First-principles data

1. monoclinic Ga4AlPAs4 (Cm): SevenNet-l3i5+D3(BJ) (machine-learned potential) bulk elastic modulus 69 GPa